DFT results

crystal & space group & system & method & remark & result \\
\hline
α-quartz SiO2 & P3221 & vacancy of O next to a vacancy of Si, charge -1, spin 1/2, about C1 symmetry & r²SCAN on HSE06 geometries & - & total net spin on oxygen atoms 0.98 electrons; total net spin on silicon atoms 0.01 electrons \\
ZnGaInO4 & P2/m, #10 & vacancy-vacancy pair (V_O–V_O), ordered-cation model, O site with local environment Ga×2, Zn×2, mean 1.99 Å, and O site with local environment Ga×2, Zn×2, mean 1.99 Å, N↑ − N↓ equivalent to 1 μB at q = +1 and 0 μB at q = 0, q = +1 not in its lowest-energy configuration but a metastable one & DD-r²SCAN & one charge is never the lowest (negative U) & (+/0) CTL above the VBM 2.97 eV; (+/0) CTL below the CBM 1.11 eV \\